Calculated properties

| compound | space group | case | functional | remark | result |
|---|---|---|---|---|---|
| amorphous InGaZnO_x (In/Ga/Zn molar ratio 1/3/6) | - | Zn atom (bonded to 3 O; to 4 O without the defect; 2.74 Å from the defect) at an O vacancy holding two H (charge +2; as one H on metal and a hydroxyl; the missing O was bonded to 4 Zn; nearest metals Zn at 1.8 Å, Zn at 2.1 Å, Zn at 2.7 Å, Zn at 2.9 Å and Ga at 3.5 Å) | LAK on r2SCAN geometries | such values missed their lab check; a learned potential made the glass | ⁶⁷Zn quadrupole coupling constant (C_Q) 51.4 MHz |
| clean Ni(111) | - | ordered monolayer of the thiol C6H6S (R-SH → RS* + ½ H2, R = phenyl), areal density 3.85 nm⁻², 2-molecule supercell | rev-vdW-DF2 | not checked against measurements; a ring has leant over, and binds through its carbons | energy change per molecule on reaction of the gas with the uncoated surface (negative if energy is released) -2.00 eV; SAM formation energy per area vs the unfunctionalized surface and gas-phase precursor (favorable when negative) -7.7 eV/nm² |
| OsAl | Pm-3m | Rh migration by the vacancy mechanism, on Al's site, paired with a vacancy of Al | DFT (r2SCAN) | in the lowest pair an atom of Os has filled the Al vacancy and left its own site empty | Bader charge on Rh in the most stable configuration -0.23 e; Rh magnetic moment in the lowest-energy configuration 0 μB; defect-induced volume change upon relaxation, lowest-energy state -1.0 Å3; minimum Rh-Os distance in the ground state 2.57 Å; minimum Rh-Al distance in the ground state 2.82 Å |
| clean W(100) | - | one impact of a neutral 25 eV He atom, θ = 0°, trajectory passing 1.81 Å from one outermost W and 1.89 Å from a second outermost W, substrate at 0 K, snapshot at the projectile's peak force | r2SCAN molecular dynamics | one trajectory, not a mean | force F exerted on the projectile 90.3 eV/Å; separation between the projectile and its nearest W neighbour 1.02 Å; depth of the projectile relative to the highest host atom (positive below, negative above) 3.88 Å |
| intermediate of the gas-phase ligand exchange MoO2F2 + Al(N(CH3)2)3 → MoO2(N(CH3)2)F + Al(N(CH3)2)2F | - | singlet state, old and new bonds both present | PW6B95-D3(BJ)//ωB97X-D3(BJ) | not checked against measurements | enthalpy at 298 K with respect to the infinitely separated reactants -177.8 kJ/mol |
| a-In-Ga-O (cation ratio In:Ga = 1:5) | - | Ga atom (bonded to 5 O; 3.82 Å from the defect) at an O vacancy holding one H (charge +1; as H on metal; the missing O was bonded to 3 Ga; nearest metals Ga at 1.7 Å, Ga at 2.1 Å, Ga at 2.2 Å, Ga at 3.4 Å and Ga at 3.6 Å) | DFT (r2SCAN) | such values missed their lab check; a learned potential made the glass; the structure isn't a minimum in HSE06 | quadrupole interaction constant C_Q of the ⁷¹Ga nucleus -20.0 MHz; η (EFG) 0.47 |
| reaction Ru(C2H5)Cp(CO)2* → RuCp(CO)2* + C2H5* on Ru(10-11) | - | - | harmonic transition-state theory on rev-vdW-DF2 | this method missed its lab check on barriers | log10 of the forward rate constant in s⁻¹ at 200 °C 3.8; log10 of the forward rate constant in s⁻¹ at 300 °C 5.7; log10 of the forward rate constant in s⁻¹ at 400 °C 7.0; log10 k_b (s⁻¹ per site, unit coverages) at 300 °C -6.1 |
| clean RuAl(110) surface | - | ordered monolayer of the sulfonic acid C6H6O3S (R-SO3H → RSO3* + ½ H2, R = phenyl), areal density 3.19 nm⁻², 2-molecule supercell | rev-vdW-DF2 | this kind of calculation missed its lab check; r2SCAN+rVV10's magnetism here may be an artefact; such changes were mostly too negative; a ring has leant over, and binds through its carbons | change in work function after coating (Δφ) -1.40 eV |
| amorphous In-Ga-Zn oxide (In:Ga:Zn = 4:1:1) | - | O atom (bonded to 2 In and 2 Ga at 1.84 to 2.48 Å), defect-free, quenched sample 7 | LAK on r2SCAN geometries | such values missed their lab check; a learned potential made the glass | C_Q (e²qQ/h) of ¹⁷O -3.64 MHz |
| ruthenia | P42/mnm, no. 136 | Cl trapped at a vacancy of O, 3 Ru and 5 O around Cl, counting O vacancy formation relative to pure O, Cl supplied by HCl with loss of H2 | PBEsol on rescaled r2SCAN geometries | not checked against measurements; run without spin, though r2SCAN would give the crystal moments | energy of solution ΔE_sol (ZPE not included) 3.68 eV; solution energy with zero-point vibrational energy (ZPVE) evaluated at the r2SCAN level 3.70 eV |
| bare Mo(110) | - | band of the skeletal bend at CH bonded to two C and Ru (the lower in wavenumber of 2 such; 2 modes per cell) at the reacting site after the step RuCp2 → Ru(C5H5)* + C5H5*, 1.1 nm² cell | rev-vdW-DF2 | not checked against measurements; the product may have lower forms | IR band intensity per simulation cell (electric field along the surface normal) 0.0 km/mol |
| ordered Hf0.5Zr0.5O2 | Pc, no. 7 | complex formed by Ta on the Hf site and N on the O site, chemically ordered alloy, most stable configuration at every charge state | DD-r2SCAN | not checked against measurements | P_min (q = 0), lowest principal value of the elastic dipole tensor P_ij (P > 0 for expansion) -3.8 eV; second-largest principal component of the elastic dipole tensor for charge state 0 (positive if the defect expands the lattice) -2.0 eV; maximum eigenvalue of the elastic dipole tensor P_ij for q = 0 (positive = expansive) -1.2 eV |
| *AlHCl → *AlH + *Cl on NiAl(100) (Al-terminated) | - | - | RPBE//rev-vdW-DF2 | an earlier saddle may be higher | activation energy from the adsorbed reactant 0.51 eV |
| F- and NH-terminated amorphous Si3N4 (4.3 and 4.3 per nm², respectively) | - | Zr atom (bonded to 4 Cl, and to N of the surface) of intact adsorbed ZrCl4, adsorbed at a surface density of 0.86 × 10¹⁴ per cm² | r2SCAN ΔSCF on r2SCAN+rVV10 geometries | not checked against measurements; one small patch, and a learned potential made the glass; the surface is metastable, as it has a lower form; less sure for a transition metal in a compound | Zr 3d5/2 BE shift from Zr with 4 bonded Cl neighbors in ZrCl4 vapor -1.91 eV; initial-state contribution to the Zr 3d5/2 core-level shift relative to Zr bonded to 4 Cl in gas-phase ZrCl4 -0.84 eV; final-state relaxation contribution to the Zr 3d5/2 chemical shift from zirconium bonded to 4 chlorine atoms in the free ZrCl4 molecule -1.07 eV |
| amorphous SiO2 with 4.1 OH per nm² | - | band of the Si-O stretch of OH bonded to Si (the higher in wavenumber of 2 such; 2 modes per cell) at the reacting site before the step O-H* + O-Hf(C5H5)(NMe2)2* → (O)2Hf(C5H5)(NMe2)* + HNMe2 (earlier: HfCp(NMe2)3 binds at O-H and loses NMe2 as HNMe2), 1.5 nm² cell | DFT (PBEsol) | not checked against measurements; one small patch, and a learned potential made the glass | IR band intensity per simulation cell (electric field along the surface normal) 270 km/mol |
| cubic yttrium sesquioxide | - | complex formed by an interstitial H atom and F on the O site, charge -1, spin 1/2, about C1 symmetry, nucleus: F with 4 Y at 2.35 to 2.46 Å and 1 H at 2.48 Å, part of the defect, 2.35 Å from the atom with the most spin | hybrid DFT (HSE06) | - | ∫(ρ↑ − ρ↓) dV over the atom's Voronoi cell 0.004 electrons; PAW-sphere p spin population of the atom 0.001 electrons |
| interstitial O near the HfO2/GaN(0001) interface | - | 1.0 Å into the amorphous HfO2 from interface 1, the Ga face, (0001), of GaN against HfO2, bonded to 2 Ga + 1 N at charge +2, bonded to 1 Ga + 2 Hf at charge -2 | hybrid DFT (HSE06) | one site in one model; the defect moves or rebonds away from this site; its depth differs with its charge; this method missed its lab check; includes rebonding | mass-weighted structural difference between the equilibrium geometries in charge states +2 and 0 23.0 amu^½ Å |
| gaseous TiPh(OMe)3 | - | name: trimethoxo(phenyl)titanium | binary-encounter-Bethe (BEB) theory on Hartree-Fock orbitals with an ωB97M-V threshold | not checked against measurements | total electron-impact ionization cross section at the peak 28.5 Å²; peak position of the electron-impact ionization cross section 80 eV |
| aluminium nitride | - | complex formed by Mg on the Al site and Mg on the Al site, charge +1, spin 3/2, about C1 symmetry, nucleus: Al with 4 N at 1.87 to 1.90 Å, 3.75 Å from the atom with the most spin | DD-PBE0 on HSE06 geometries | - | ²⁷Al nuclear quadrupole coupling constant (NQCC) 4.76 MHz; ∫(ρ↑ − ρ↓) dV over the atom's Voronoi cell -0.004 electrons |
| amorphous-phase In2O3 | - | O atom (bonded to 3 In; to 4 In without the defect; 1.62 Å from the defect) at interstitial H (charge -1; as a hydroxyl; nearest metals In at 2.6 Å, In at 2.7 Å, In at 2.7 Å, In at 2.8 Å and In at 2.9 Å) | HSE06 on r2SCAN geometries | such values missed their lab check; a learned potential made the glass; it may ionize in a larger cell; metals trap two of the electrons, and in HSE06 such forms are almost never as stable as charge +1; includes a lasting rearrangement of the glass | C_Q (e²qQ/h) of ¹⁷O 3.96 MHz |
| clean Cu(111) | - | N atom (bonded to 2 C and Ti; N-C 1.45 Å, N-Ti 1.94 Å) of intact adsorbed Ti(NMe2)4, adsorbed at a surface density of 0.67 × 10¹⁴ per cm² | r2SCAN ΔSCF on r2SCAN+rVV10 geometries | not checked against measurements; the hole is probably overscreened in this small cell; a charge-transfer final state, so the main line may lie higher | N 1s binding energy shift with respect to N bound to 2 C and one Ti in gas-phase TDMAT (work function of the adsorbate-free surface added) 0.18 eV; final-state (screening) part of the N 1s shift (relative to N bonded to 2 C and Ti in gaseous Ti(NMe2)4, after adding the adsorbate-free surface's work function) -1.71 eV |
| hydroxylated monoclinic HfO2(001) surface (7.6 bridging OH/nm²) | - | surface O atom (bonded to 2 Hf, and to Sn of the adsorbate; 0.1 Å below the adsorbate-free surface's top heavy atom) beside reacted Sn(NMe2)4 (turned into C8H25N4Sn (with H from the slab, on Hf and O)), adsorbed at a surface density of 0.95 × 10¹⁴ per cm² | r2SCAN ΔSCF on r2SCAN+rVV10 geometries | its lab check passed, but had no case like this; other products may be lower | O 1s core ionization energy (relative to the vacuum level of the surface with no adsorbate, calibrated using one experimental peak) 535.15 eV; ΔBE(O 1s) vs. the substrate peak -0.15 eV; ΔBE_initial(O 1s) vs. substrate peak -0.14 eV; final-state (screening) contribution to the O 1s binding energy shift from the substrate line -0.01 eV |
| AlSb (space group F-43m) doped with 2.7×10²⁰ cm⁻³ O occupying 1.56% of the Sb sublattice | - | neutral-dopant supercell, cell held at the pristine r2SCAN+rVV10 lattice, point symmetry 3m at the site, spin-orbit coupling omitted | LAK on r2SCAN geometries | not checked against measurements | calculated undoped host band gap 1.644 eV |
| indium monophosphide | - | interstitial Al atom, charge state +2, 1 unpaired electron, free-carrier scattering neglected, defect concentration 1 × 10²⁰ cm⁻³ | PBEsol (partly with r2SCAN force constants) + T-matrix and Boltzmann transport | the same calculation in r2SCAN missed its lab check on dopants that give free carriers; the defect's scattering is probably a little low; leaves out scattering by the defect's spin or reorientation | mean phonon scattering rate at 0.5 THz due solely to defect-induced IFC changes 0.015 ns⁻¹; mean phonon scattering rate at 1 THz due solely to defect-induced IFC changes 0.84 ns⁻¹; mean phonon scattering rate at 1.5 THz due solely to defect-induced IFC changes 34 ns⁻¹; mean phonon scattering rate at 2 THz due solely to defect-induced IFC changes 82 ns⁻¹; mean phonon scattering rate at 3 THz due solely to defect-induced IFC changes 82 ns⁻¹ |